Simulation summary

crystal; space group; system; method; remark; isotropic part of the ²⁹Si hyperfine tensor [MHz]; anisotropic part b of the silicon-29 hyperfine interaction (where A∥ = a + 2b) [MHz]
diamond cubic Si; Fd-3m; In on Si's site next to S on Si's site, charge 0, spin 1/2, about C3v symmetry, nucleus: Si with 4 Si at 2.35 to 2.36 Å, 3.86 Å from the atom with the most spin, mean of 3 alike; DD-PBE0 on HSE06 geometries; "probably depends on the cell's size; the isotropic part lacks core polarization"; -12.3; -0.62
4H-SiC; -; Ca_Si, 4H polytype, charge -1, spin 1/2, on the quasi-cubic site of Si, about Cs symmetry, nucleus: Si with 4 C at 1.86 to 1.90 Å, 1.86 Å from the atom with the most spin, mean of 3 alike; HSE06; the isotropic part lacks core polarization; 28.3; 0.44